DFT results

| crystal | symmetry | case | functional | remark | result |
|---|---|---|---|---|---|
| AuNbS2(10-11) surface | No. 187 | Au-terminated, with S beneath | r²SCAN | - | work function 5.37 eV |
| GaAlSb (37.8% Ga) | No. 216 | random mixed crystal | r2SCAN+rVV10 | - | energy of formation -0.22 eV/atom |
| hafnon (hafnium(IV) silicate) | - | Al_Si–P_Si complex | r²SCAN | Al_Si–P_Si(-2) has rearranged away from the named sites | transition level above valence band (0/-2) 5.10 eV |
| Co5PtS8(100) surface | No. 216 | terminated by a half layer of Co, with 2 S beneath | r²SCAN | - | mean surface energy 0.83 J/m²; mean tensile surface stress averaged over directions -1.2 N/m |
| zinc blende indium monophosphide | No. 216 | Se_P defect, growth conditions most conducive to defect formation | r2SCAN+rVV10 with HSE06 band edges | further charges may be stable | formation energy with Fermi level at valence band top (charge +1) -0.78 eV; formation energy with Fermi level at valence band top (charge 0) 0.63 eV |
| wurtzite zinc monoxide | No. 186 | Al_Zn–Ga_Zn complex | r²SCAN | - | binding energy (positive if they attract) (Al_Zn(+1) + Ga_Zn(+1) → Al_Zn–Ga_Zn(+2)) -0.57 eV |
| 2H-tungsten(IV) selenide | - | Ag_W defect | HSE06 | - | zero phonon line (electron capture at charge 0) 0.83 eV; relaxation energy (electron capture at charge 0) 0.10 eV; mean phonon energy (electron capture at charge 0) 22 meV; lower bound on the Huang Rhys factor (electron capture at charge 0) 4.6; classical barrier to nonradiative capture (electron capture at charge 0) 1.27 eV; emission peak if radiative (electron capture at charge 0) 0.73 eV |
| CsSbS2 | P21/c | (100) surface, ending in Sb over S, from the bulk band edges | HSE06 | - | ionization energy 5.08 eV |
| Mo0.25Cr0.75P4 | No. 15 | random mixed crystal | r²SCAN | - | volume 15.7 Å³/atom |
| SrMnF6(01-12) surface | No. 166 | F-terminated, with 2 F beneath | r2SCAN+U | - | moment within spheres of topmost atoms (Mn) 2.43 μB |
| Ga2TeSe2 | No. 109 | F_Te defect | r2SCAN+rVV10 with HSE06 band edges | - | unpaired electrons (charge +1) 0.00; unpaired electrons (charge 0) 1; unpaired electrons (charge -1) 0.00 |
| Bi(BF4)3 | No. 176 | Si_B defect, growth conditions most conducive to defect formation | r2SCAN with HSE06 band edges | further charges may be stable | formation energy with Fermi level at valence band top (charge +1) -4.16 eV |
| zinc blende boron nitride | - | interstitial Hf diffusion, q=+2 | RPA+ on r2SCAN's orbitals | this method missed its lab check | migration barrier (in all three dimensions) 3.80 eV |
| Bi2CoO3(SO4) | Pbcm | (100) surface, ending in half a plane of O over S, half a plane of O and 2 O, from the bulk band edges | HSE06 | - | ionization energy 7.96 eV |
| NaMn(CN)3(01-12) surface | No. 148 | N-terminated, with NaC beneath, from the bulk band edges | r²SCAN | - | electron affinity 5.01 eV |
| two-layer pseudowollastonite (monocalcium silicate) | - | excess electron self-trapped as a small polaron | r²SCAN | no self-trapped carrier was found | trapping energy 0.00 eV |
| Ni0.762Co0.238Si2 | No. 225 | random mixed crystal | r²SCAN | - | mixing energy -34.9 meV/atom; interaction parameter -0.576 eV per shared site; density 4.99 g/cm³; volume above Vegard's law -1.1 % |
| CuNb13O33 | No. 12 | Va_Nb defect, on the 4i (0.14, 0, 0.97) site | r2SCAN with HSE06 band edges | By its imaginary polar vibration the perfect crystal would distort at 0 K, and these numbers are for the undistorted form | unpaired electrons (charge 0) 1; unpaired electrons (charge -1) 2; unpaired electrons (charge -3) 0.00; unpaired electrons (charge -4) 1; unpaired electrons (charge -5) 0.00 |
| Heusler Ni2TiGa | Fm-3m | (111) surface, ending in Ni over Ga | r²SCAN | - | work function 4.03 eV |
| BiMgVO5 | P21/c | Al on Mg's site, in the growth that favours it most | r2SCAN with HSE06 band edges | further charges may be stable | formation energy with Fermi level at valence band top (charge +1) -2.38 eV; formation energy with Fermi level at valence band top (charge 0) 0.89 eV |
| Ag2CdSiTe4 | No. 121 | Te_Cd defect | r2SCAN+rVV10 with HSE06 band edges | - | transition level above valence band (+1/0) 0.08 eV; transition level below conduction band (+1/0) 1.03 eV; transition level above valence band (0/-1) 0.79 eV; transition level below conduction band (0/-1) 0.32 eV; transition level above valence band (-1/-2) 1.02 eV; transition level below conduction band (-1/-2) 0.09 eV |
| monoclinic hafnium(IV) oxide | No. 14 | Ta_i defect | DD-RSH-CAM | - | transition level above valence band (+2/+1) 4.85 eV; transition level below conduction band (+2/+1) 2.02 eV; transition level above valence band (+1/0) 5.42 eV; transition level below conduction band (+1/0) 1.45 eV; transition level above valence band (0/-1) 5.72 eV; transition level below conduction band (0/-1) 1.14 eV |
| SnBr2 | Pnma | Sn migration by the vacancy mechanism, charge: 2, path: the easiest | r2SCAN+rVV10 on a learned potential's paths | - | migration barrier 0.95 eV |
| ferroelectric LiTaO3 | R3c | neutral Li vacancy, Li-rich | r²SCAN | - | unrelaxed formation energy 5.88 eV; change of net moment 1 μB |